First-principles data

At the rev-vdW-DF2 level, SiCl2N(C(CH3)(NCH3))(CH3) on Co/Si-terminated CoSi2(110) shows a length of the C–C bond in the adsorbed state of 1.51 Å, a N–Si bond distance in the adsorbate of 1.93 Å and a Si–Cl bond distance in the adsorbate of 2.11 Å.